Computed values

r2SCAN with HSE06 band edges gives a Cr dopant on a Sr site (Cr_Sr) in SrBa2O3 in Immm (in the growth that favours it most) a formation energy with Fermi level in mid gap of 0.33 eV.
r2SCAN with HSE06 band edges predicts that a La dopant on a Ba site (La_Ba) in monoclinic TaBiBa2O6 (in the growth that favours it most) (remark: The perfect crystal gains by a distortion that a defect or a carrier set off in another calculation, so it is probably unstable at 0 K, and these numbers are for the undistorted form) has a formation energy with Fermi level in mid gap of 1.16 eV.